compound  symmetry  system  functional  remark  nitrogen-14 hyperfine interaction tensor eigenvalue closest to zero [MHz]  principal component of A(¹⁴N) with the second-largest magnitude [MHz]  principal ¹⁴N hyperfine coupling constant of largest magnitude [MHz]  core-polarization contribution to the ¹⁴N isotropic hyperfine coupling constant [MHz]
beta-silicon nitride  -  complex formed by a carbon substitutional on silicon and a silicon vacancy defect, charge 0, spin 1, about C1 symmetry, nucleus: N with 2 Si at 1.70 to 1.72 Å, with the most spin  HSE06  the ground state is unsure  2.74  3.73  56.7  -17.9
wurtzite GaN  P63mc  Li on Ga's site, charge +1, spin 3/2, about Cs symmetry, nucleus: N with 3 Ga at 1.91 to 1.92 Å and 1 Li at 1.95 Å, 3.35 Å from the atom with the most spin  HSE06  a lower, rearranged state exists; the ground state is unsure  1.22  1.48  8.06  -2.85
aluminum nitride  -  interstitial nitrogen, charge +2, spin 1/2, about C1 symmetry, nucleus: N with 1 N at 1.19 Å and 2 Al at 1.95 to 1.99 Å, part of the defect, 1.19 Å from the atom with the most spin  HSE06  -  -14.7  -18.3  35.6  -15.1